Computed values

At the optB86b-vdW level, Ge at the Ga position in chalcopyrite copper thiogallate [No. 122] (site fraction 1/8) (remark: doubtful) shows a net magnetic moment of the simulation cell (spin only) of 0.109 μB and a largest local magnetic moment (spin contribution) of 0.017 μB.
According to r2SCAN+D4, Zn substituting for Cu in HCuOF [P21/c] (1 in 8) has a net magnetic moment of the simulation cell (spin only) of 1 μB and a largest local magnetic moment (spin contribution) of 0.725 μB.
At the LDA level, Cd substituting for Ga in Zn2GaNO2 [Cmc21] (1 in 6) shows a net magnetic moment of the simulation cell (spin only) of 0.989 μB and a largest local magnetic moment (spin contribution) of 0.207 μB.
At the PBEsol level, a neutral Al vacancy (site 1 of 6) in Al6P3As2Sb [No. 8] (periodic cell with 36 atoms) (remark: doubtful: the moment doesn't fit the electron count, so bands are partly filled on this k-mesh) shows a net magnetic moment of the simulation cell (spin only) of 0.667 μB and a largest local magnetic moment (spin contribution) of 0.081 μB.